| compound | symmetry | case | method | remark | surface energy [J/m2] |
|---|---|---|---|---|---|
| Hf2S3(010) surface | C2/m | - | r²SCAN | - | 0.77 |
| ZnMg2As2(10-11) surface | P3m1 | - | r2SCAN+rVV10 | - | 0.65 |
| Bi4Rh7S4(001) surface | C2/m | - | r²SCAN | - | 0.55 |
| Ag3InGa2Se6 | I-4 | (103) surface | r²SCAN | - | 0.35 |
| ZnTi2N(130) surface | Cmcm | - | r2SCAN+rVV10 | - | 2.30 |
| Ga2Rh3La(11-20) surface | P6/mmm | - | r²SCAN | - | 1.66 |
| Mo3B2 | P4/mbm | (211) surface | r²SCAN | - | 2.85 |
| rock-salt GdO(111) surface | - | - | r²SCAN | - | 0.81 |
| Al2Pt2La(101) surface | P4/nmm | - | r²SCAN | - | 1.33 |
| Ba2CuIrO6 | I4/m | (213) surface | r²SCAN | may be polar | 0.89 |
| WC-type MoP(10-11) surface | - | - | r²SCAN | - | 2.11 |
| Nd5Ir2 | C2/c | (100) surface | r²SCAN | - | 0.91 |